amorphous SiO2 with 4.1 OH per nm², reaction Ru(acac)2(CO)2 → Ru(acac)2(CO)* + CO (Ru(acac)2(CO)2 = bis(acetylacetonato)dicarbonylruthenium) at a full inhibitor layer of acetic acid (bound by AcOH + OH* → C2H3O2* + H2O; 3.4 per nm²), 1.45 nm² cell by ωB97M-V//r2SCAN+rVV10 (remark: not checked against measurements; an unconfirmed saddle; one patch of a glass that a learned potential made; the slab has a lower form) -> transition-state energy (relative to the separated reactants) 0.59 eV, shift of the transition-state energy by the inhibitor (inhibited less uninhibited surface, each at its best site) 0.24 eV
beta-Si3N4 (0001) surface, 6.0 NH2/nm² + 6.0 NH/nm², reaction N-H* + HfBr4 → N-HfBr3* + HBr (first ligand exchange), 1.50 nm² simulation cell by r2SCAN+rVV10 (remark: this method missed its lab check on barriers; a lower path may exist) -> transition-state energy (relative to the separated reactants) -0.49 eV, reverse barrier (from an intermediate) 0.68 eV
pristine Cu(111), reaction [C5H9O2]* + HfCl4 → Cl* + [C5H9O2]HfCl3* at a full inhibitor layer of pivalic acid (bound by tBuCOOH → C5H9O2* + ½ H2; 3.4 per nm²), 1.48 nm² periodic slab model by r2SCAN+rVV10 (remark: not checked against measurements; the top may be a constrained point on the way into the layer) -> transition-state energy (relative to the separated reactants) 0.15 eV
amorphous HfO2 film surface with an areal OH density of 6.7/nm², reaction Hf(NMe2)4 → HfC8H24N4(H)* (in which the surface's O-H bond parts, with what it took from the surface in brackets; Hf(NMe2)4 = tetrakis(dimethylamido)hafnium) at a full inhibitor layer of aniline (bound by aniline + OH* → C6H6N* + H2O; 4.2 per nm²), less one molecule per cell,, 1.19 nm² periodic slab model by optB88-vdW//r2SCAN+rVV10 (remark: not checked against measurements; from a constrained structure, not a true saddle; one patch of a glass that a learned potential made) -> transition-state energy (relative to the separated reactants) -1.07 eV, activation barrier (from the adsorbed state) 0.09 eV, shift of the transition-state energy by the inhibitor (inhibited less uninhibited surface, each at its best site) 1.21 eV
pristine Ru(0001), reaction Ta(NMe2)5 → C10H29N5Ta* + H* (by C-H scission; Ta(NMe2)5 = pentakis(dimethylamido)tantalum) at a full inhibitor layer of (dimethylamino)trimethylsilane (bound by SiMe3(NMe2) → SiC5H14N* + ½ H2; 1.9 per nm²), less one molecule per cell,, 1.57 nm² periodic slab model by optB88-vdW//r2SCAN+rVV10 (remark: not checked against measurements) -> transition-state energy (relative to the separated reactants) -0.80 eV, activation barrier (from the adsorbed state) 0.75 eV, shift of the transition-state energy by the inhibitor (inhibited less uninhibited surface, each at its best site) 0.51 eV, reaction energy (from the separated reactants to the adsorbed products) -1.53 eV
pristine Mo(110), reaction SiH3(NiPr2) → SiH2(NiPr2)* + H* (SiH3(NiPr2) = (diisopropylamino)silane) at a full inhibitor layer of butanethiol (bound by BuSH → C4H9S* + ½ H2; 5.9 per nm²), less one molecule per cell,, 1.54 nm² periodic slab model by optB88-vdW//r2SCAN+rVV10 (remark: not checked against measurements; the top may be a constrained point on the way into the layer) -> transition-state energy (relative to the separated reactants) 0.58 eV
Si2N2O with an amorphous structure, reaction Si-O + NH3 → Si-NH2 + H-O of one molecule with one Si-O bond, single typical site: bond length 1.61 Å, Si under attack with 3 O and 1 N neighbors, departing O with 2 Si neighbors and a bond angle of 122° by r2SCAN+rVV10 (remark: barely checked against measurements; a learned potential made the glass; probably about 0.2 eV too low, to judge by coupled cluster on molecules; the attacked bond doesn't fully break) -> transition-state energy (relative to the free gas and the empty glass) 2.95 eV
pristine W(110), reaction HfCl4 → HfCl3* + Cl* at a full inhibitor layer of (dimethylamino)trimethylsilane (bound by SiMe3(NMe2) → SiC5H14N* + ½ H2; 2.0 per nm²), less one molecule per cell,, 1.48 nm² periodic slab model by r2SCAN+rVV10 (remark: not checked against measurements) -> transition-state energy (relative to the separated reactants) -3.39 eV, activation barrier (from the adsorbed state) 0.27 eV, shift of the transition-state energy by the inhibitor (inhibited less uninhibited surface, each at its best site) -0.37 eV, reaction energy (from the separated reactants to the adsorbed products) -3.46 eV
methylated silica glass (SiCOH) with three Si atoms for every two methyl groups (simulation cell Si27C18O45H54), reaction Si-CH3 + H2 → Si-H + CH4 of one molecule with one Si-CH3 bond, a single typical 1.84 Å bond between the attacked Si (bound to 3 O, 1 C) and the leaving C (bound to 3 H, 1 Si, angles to the bond 110°, 110°, 111°) by r2SCAN on r2SCAN+rVV10 geometries (remark: barely checked against measurements; the glass is a bond-switching model; other bonds change too; probably about 0.2 eV too low, to judge by coupled cluster on molecules) -> transition-state energy (relative to the free gas and the empty glass) 3.03 eV, activation barrier (from the molecule's lowest state beside the bond) 3.07 eV
amorphous Al2O3 film surface with an areal OH density of 7.2/nm², reaction [C4H10O3Si]H* + MoO2Cl2 → [C4H10O3Si]MoO2Cl* + HCl at a full inhibitor layer of butyltrihydroxysilane (bound by Si(nBu)(OH)3 + OH* → SiC4H11O3* + H2O; 3.6 per nm²), less one molecule per cell,, 1.11 nm² periodic slab model by ωB97M-V//r2SCAN+rVV10 (remark: not checked against measurements; an unconfirmed saddle; one patch of a glass that a learned potential made; the reference layer relaxed to a lower form; the slab has a lower form) -> transition-state energy (relative to the separated reactants) 0.04 eV, activation barrier (from the adsorbed state) 0.98 eV
hydroxylated m-ZrO2(-111) with 4.5 × 10¹⁴ bridging OH/cm², reaction O-H* + HfCp(OMe)3 → O-Hf(OMe)3* + CpH (HfCp(OMe)3 = (cyclopentadienyl)trimethoxohafnium), 1.33 nm² periodic slab model by r2SCAN+rVV10 (remark: this method missed its lab check on barriers) -> transition-state energy (relative to the separated reactants) -2.66 eV
OSG network (SiCOH) of composition Si22C22O33H66 with as many CH3 groups as silicon atoms, reaction Si-CH3 + HF → Si-F + CH4 of one molecule with one Si-CH3 bond, one site picked for a low-lying TS, d(Si–C) = 1.85 Å, attacked Si bound to 2 O + 2 C, leaving C to 3 H + 1 Si, ∠Si–C–X = 111°, 111°, 113° by r2SCAN on r2SCAN+rVV10 geometries (remark: barely checked against measurements; the glass is a bond-switching model; probably about 0.2 eV too low, to judge by coupled cluster on molecules) -> transition-state energy (relative to the free gas and the empty glass) 1.36 eV, activation barrier (from the molecule's lowest state beside the bond) 1.75 eV
amorphous Ta2O5 with 4.7 OH per nm², reaction Ru(tmm)(CO)3 → Ru(tmm)(CO)2* + CO (Ru(tmm)(CO)3 = tricarbonyl(trimethylenemethane)ruthenium) at a full inhibitor layer of trimethoxy(propyl)silane (bound by Si(nPr)(OMe)3 + H* → SiC5H13O2* + CH4O; 1.6 per nm²), 1.27 nm² cell by rev-vdW-DF2//r2SCAN+rVV10 (remark: not checked against measurements; an unconfirmed saddle; one patch of a glass that a learned potential made; the slab has a lower form) -> transition-state energy (relative to the separated reactants) 1.10 eV, activation barrier (from the adsorbed state) 1.71 eV, shift of the transition-state energy by the inhibitor (inhibited less uninhibited surface, each at its best site) 0.21 eV
bare TiN(100), reaction Si2Cl6 → Si(SiCl3)Cl2* + Cl*, 1.16 nm² cell by rev-vdW-DF2//r2SCAN+rVV10 (remark: r2SCAN+rVV10 missed its lab check on barriers; a lower path may exist; an unconfirmed saddle) -> transition-state energy (relative to the separated reactants) -2.60 eV